- YAlSn (P-6m2), on the lattice of LaAlSn: hybrid DFT (HSE06) min. optical phonon freq. at Γ (imag. as negative) -84.05 cm^-1